trigonal CaCd2P2 (P-3m1) by r2SCAN -> electronic permittivity by r2SCAN 9.90
orthorhombic Mg2RuH4 (Cmcm) by r2SCAN -> electronic permittivity by r2SCAN 6.02
rhombohedral Ba2ZnTeO6 (R-3m) by r2SCAN -> electronic permittivity by r2SCAN 3.96
tetragonal Cs2RbHgH4F (I4/mcm) by r2SCAN -> electronic permittivity by r2SCAN 3.09
rhombohedral HfSeS (R3m) by r2SCAN -> electronic permittivity by r2SCAN 9.03 [expt.: HfSeS (CdI2 type, P-3m1): electronic permittivity 9.8 (in the basal plane, 298 K, infrared reflectance)]
wurtzite ZnO (P63mc) by r2SCAN -> electronic permittivity by r2SCAN 4.37 [expt.: electronic permittivity 3.75 (wurtzite)]
triclinic Pb5Bi2O4F8 (P-1) by r2SCAN -> electronic permittivity by r2SCAN 3.94
triclinic NaLi2NbSe4 (P-1) by r2SCAN -> electronic permittivity by r2SCAN 7.11